CaHf₄S₈ (101̄1) [R3̄m, No. 166] (terminated by 2 S over CaHf₂ and, on the other side, terminated by 2 S over 2 Hf) was studied in r2SCAN, where its mean surface energy equals 0.74 J/m² and its mean tensile surface stress averaged over directions equals 1.2 N/m.
Within r2SCAN, In₂ZnZr₃ (001) [P4/mmm, No. 123] (terminated by Zr over Zn and, on the other side, terminated by In over Zr and In) is found to have a mean surface energy of 1.82 J/m² and a mean tensile surface stress averaged over directions of 1.1 N/m.
Ga₃Rh (001) [P4₂/mnm, No. 136] (terminated by 1.5 Ga (out of 2 Ga) over RhGa and, on the other side, terminated by 0.5 Ga (out of 2 Ga) over RhGa) was studied in r2SCAN, where its mean surface energy equals 1.01 J/m² and its mean tensile surface stress averaged over directions equals 1.0 N/m.
FeMnSiV (111) [F4̄3m, No. 216] (terminated by V over Fe and, on the other side, terminated by Mn over Si) was studied in r2SCAN, where its mean surface energy equals 3.59 J/m² and its mean tensile surface stress averaged over directions equals 2.6 N/m.
BaHfO₉Si₃ (101̄0) [P6̄c2, No. 188] (terminated by half a layer of O over O and Si and, on the other side, terminated by half a layer of O over Si) was studied in r2SCAN, where its mean surface energy equals 1.70 J/m² and its mean tensile surface stress averaged over directions equals 0.0 N/m.
The (001) surface of Y3InO [Ama2] (ending in Y over Y and O and, on the other side, ending in Y over In) was studied in r²SCAN+rVV10, where its mean surface energy equals 1.21 J/m² and its mean tensile surface stress averaged over directions equals 0.8 N/m.
Within r2SCAN, perovskite AlCTi₃ (100) (terminated by TiAl over Ti₂C and, on the other side, terminated by Ti₂C over TiAl) is found to have a mean surface energy of 2.07 J/m² and a mean tensile surface stress averaged over directions of 2.0 N/m.
FeNbP (100) [Pnma, No. 62] (terminated by Fe over P and, on the other side, terminated by Nb over Nb) was studied in r2SCAN, where its mean surface energy equals 2.95 J/m² and its mean tensile surface stress averaged over directions equals 2.5 N/m.